Calculated properties

We ran hybrid DFT (HSE06) on a P-for-O substitution (P_O) in monoclinic HfO₂ (space group P2₁/c) (at the O site with 3 Hf neighbors (average distance 2.08 Å), spin moment 1 μB in the 0 charge state and 0 μB in the -1 charge state) (remark: one charge is never the lowest (negative U); the host also self-traps holes; from an extrapolated curve; such barriers missed their lab check, and real ones can be far lower) and found that its hole capture barrier Eb (classical, CCD, initial charge state q = -1) is 1.80 eV. When a nitrogen–silicon divacancy (V_N–V_Si) in beta-Si₃N₄ (at the N site with 3 Si neighbors (average distance 1.73 Å), spin moment 2 μB in the +1 charge state and 1 μB in the 0 charge state) is calculated with HISS (remark: the carrier changes its orbital on the way; from an extrapolated curve; such barriers missed their lab check, and real ones can be far lower), the hole capture barrier Eb (classical, CCD, initial charge state q = 0) is 0.06 eV.